First-principles data

PBEsol on HSE06 geometries predicts that a vacant nitrogen site in wurtzite aluminium nitride (P6_3mc) (charge +2, spin 1/2, about C3v symmetry, nucleus: Al with 3 N at 1.83 to 1.84 Å, with the most spin, mean of 3 alike) (remark: the isotropic part lacks core polarization) has a ²⁷Al isotropic hyperfine coupling constant of 56.3 MHz and a ²⁷Al anisotropic hyperfine constant b (A∥ = a + 2b) of 11.4 MHz.

DFT-HSE06 gives Mg on Al's site next to a vacancy of O in alpha-Al2O3 (R-3c) (charge 0, spin 1/2, about C1 symmetry, nucleus: Al with 5 O at 1.84 to 1.96 Å, with the most spin) (remark: the isotropic part lacks core polarization) a ²⁷Al isotropic hyperfine coupling constant of 197 MHz and a ²⁷Al anisotropic hyperfine constant b (A∥ = a + 2b) of 16.3 MHz.

DD-PBE0 on HSE06 geometries predicts that an aluminum–oxygen defect pair (Al_Si–O_i) in diamond cubic elemental silicon (charge 0, spin 1/2, about Cs symmetry, nucleus: Al with 1 O at 1.69 Å and 3 Si at 2.39 to 2.55 Å, part of the defect, 2.55 Å from the atom with the most spin) (remark: this charge is never the stable one; probably depends on the cell's size; sensitive to the k-mesh; the isotropic part lacks core polarization) has a ²⁷Al isotropic hyperfine coupling constant of -7.05 MHz and a ²⁷Al anisotropic hyperfine constant b (A∥ = a + 2b) of 13.3 MHz.